First-principles data

formula, space group, system, functional, ΔEf(q = +2) with the Fermi energy at the VBM [eV], ΔEf(q = 0) with the Fermi energy at the VBM [eV]
ordered Hg0.5Zn0.5Se, "I-42d, tetragonal", "Hg on the Zn site, in the growth that favours it most", r²SCAN+rVV10 with HSE06 band edges, 0.70, 0.17